Calculated properties

Within r2SCAN, Ca2AlRhO5 in Cmc2_1 (remark: without LO-TO splitting) is found to have a highest optical phonon frequency at Γ of 798 cm^-1.

Mg2AsN3 in Cmc2_1 was studied in r2SCAN (remark: without LO-TO splitting), where its highest optical phonon frequency at Γ equals 838 cm^-1.

Within r2SCAN, perovskite cesium calcium hydride (remark: without LO-TO splitting) is found to have a highest optical phonon frequency at Γ of 1012 cm^-1.

BiCr(PO4)2 in P-3m1 was studied in r2SCAN+U (remark: has imaginary modes; without LO-TO splitting), where its highest optical phonon frequency at Γ equals 1126 cm^-1.

ZnNiAl4O8 in R3m was studied in r2SCAN+U (remark: without LO-TO splitting), where its highest optical phonon frequency at Γ equals 782 cm^-1.

Within r2SCAN+U, Cr2ZrSbO8 in Cmmm (remark: has imaginary modes; without LO-TO splitting) is found to have a highest optical phonon frequency at Γ of 783 cm^-1.

GdYO3 in Pnma was studied in r2SCAN (remark: has imaginary modes; without LO-TO splitting), where its highest optical phonon frequency at Γ equals 631 cm^-1.

Within r2SCAN, Cu4P3Se4 in P-1 (remark: without LO-TO splitting) is found to have a highest optical phonon frequency at Γ of 503 cm^-1.

Mg3HgS4 in Pmn21 was studied in r2SCAN (remark: without LO-TO splitting), where its highest optical phonon frequency at Γ equals 357 cm^-1.

potassium orthovanadate in I-42m was studied in r2SCAN (remark: without LO-TO splitting), where its highest optical phonon frequency at Γ equals 829 cm^-1.

rhodium(III) oxide in Pbcn was studied in r2SCAN (remark: without LO-TO splitting), where its highest optical phonon frequency at Γ equals 662 cm^-1.

ZnMnTi(PO4)3 in Cc was studied in r2SCAN+U (remark: without LO-TO splitting), where its highest optical phonon frequency at Γ equals 1217 cm^-1.